crystal & space group & functional & formation energy from the elements [eV per atom] \\
\hline
Na2MoSiF6 & Fm-3m & hybrid DFT (HSE06) & -2.16 \\
cubic Rb$_{2}$AgSbCl$_{6}$ & Fm-3m & HSEsol & -1.35 \\